Computed values

r²SCAN gives Ba₂ScO₃F (P4/nmm) a hole effective mass (harmonic mean over directions) of 2.048 m_e.

r²SCAN predicts that SrLaAgSe₃ (Cmcm) has a hole effective mass (harmonic mean over directions) of 0.762 m_e.

mTASK predicts that Sn3SiO8 (Immm) has a hole effective mass (harmonic mean over directions) of 1.420 m_e.

r²SCAN+D3(BJ)-ATM predicts that Fr₂NaGaCl₃F₃ (Fmm2) has a hole effective mass (harmonic mean over directions) of 1.262 m_e and a highest Γ-point phonon frequency of the simulation cell of 522.8 cm-1.

GGA-PBEsol predicts that RbBaSb (F-43m) (remark: doubtful) has a hole effective mass (harmonic mean over directions) of 1.003 m_e.

GGA-PBEsol gives Sc₄Cu₄O₄SSe₃ (P4mm) (remark: doubtful) a hole effective mass (harmonic mean over directions) of 0.551 m_e.

LDA predicts that ordered CdS₀.₂₅Se₀.₅Te₀.₂₅ (P-4m2) has a hole effective mass (harmonic mean over directions) of 0.112 m_e, a VRH shear modulus G of 16.19 GPa, an E_VRH of 44.36 GPa, a second-order elastic constant C11 of 85.84 GPa and a second-order elastic constant C12 of 36.88 GPa.

r²SCAN gives Ca₄TeO₃ (Pm-3m) a hole effective mass (harmonic mean over directions) of 0.532 m_e.

mBJ gives AlNbO₄ (P2/c) (remark: doubtful) a hole effective mass (harmonic mean over directions) of 1.803 m_e.

SCAN+rVV10 gives FrYS₂ (P6₃/mmc) a hole effective mass (harmonic mean over directions) of 0.703 m_e.

r²SCAN+D3(BJ) predicts that Ba₂TlO₃Br (P4/nmm) has a hole effective mass (harmonic mean over directions) of 0.759 m_e.

r²SCAN gives Mg₄CdZnO₆ (C2/m) a hole effective mass (harmonic mean over directions) of 1.066 m_e.

r²SCAN gives ordered Sc₀.₂₅In₀.₅Al₀.₂₅N (P2/m) a hole effective mass (harmonic mean over directions) of 0.467 m_e, a VRH shear modulus G of 123.4 GPa, an E_VRH of 309.3 GPa, a Poisson's ratio (Hill) of 0.253 and a vL (polycrystal) of 7.542 km/s.

LDA gives CaSn₂Se₃ (Immm) a hole effective mass (harmonic mean over directions) of 0.106 m_e, a VRH shear modulus G of 33.06 GPa, an E_VRH of 83.43 GPa, a Poisson's ratio (Hill) of 0.262 and a vL (polycrystal) of 4.294 km/s.

GGA-PBEsol predicts that Na2Al2OSe3 (C2) has a hole effective mass (harmonic mean over directions) of 1.131 m_e, a VRH shear modulus G of 13.82 GPa, an E_VRH of 36.54 GPa, a Poisson's ratio (Hill) of 0.322 and a vL (polycrystal) of 3.955 km/s.

HSE predicts that ordered Ba₀.₅Sr₀.₅ICl (R3m) has a hole effective mass (harmonic mean over directions) of 1.092 m_e and a highest Γ-point phonon frequency of the simulation cell of 148.8 cm-1.

HSE gives K2LaBiS4 (P2/m) (remark: doubtful) a hole effective mass (harmonic mean over directions) of 0.982 m_e.

LDA predicts that CaS₂ (I4/mcm) has a hole effective mass (harmonic mean over directions) of 0.409 m_e, a VRH shear modulus G of 43.50 GPa, an E_VRH of 107.7 GPa, a second-order elastic constant C11 of 118.6 GPa and a second-order elastic constant C12 of 74.11 GPa.

r²SCAN predicts that ordered BeHg₀.₅Zn₀.₅S₂ (R3m) has a hole effective mass (harmonic mean over directions) of 0.678 m_e.

r²SCAN+D3(BJ) predicts that Rb₂HfFBr₅ (I4mm) (remark: doubtful) has a hole effective mass (harmonic mean over directions) of 0.963 m_e.

r²SCAN gives ZnCd3SSe2Te (Amm2) a hole effective mass (harmonic mean over directions) of 0.226 m_e, a highest Γ-point phonon frequency of the simulation cell of 243.0 cm-1 and an enthalpy of mixing ΔH_mix from the Amm2 end members Cd₄SSe₂Te and Zn₄SSe₂Te of 45.16 meV/atom.

r²SCAN predicts that ordered TiPtGe₀.₅Si₀.₅ (P-4m2) has a hole effective mass (harmonic mean over directions) of 0.655 m_e.

mTASK predicts that ordered Sr₀.₇₅Ca₀.₂₅O₂ (P2) (remark: doubtful) has a hole effective mass (harmonic mean over directions) of 1.851 m_e.

r²SCAN predicts that ordered Sc₂Se₀.₅S₂.₅ (Pm) has a hole effective mass (harmonic mean over directions) of 0.515 m_e, a highest Γ-point phonon frequency of the simulation cell of 376.5 cm-1 and an enthalpy of mixing ΔH_mix from the P21/m end members Sc₂Se₃ and Sc₂S₃ of 0.174 meV/atom.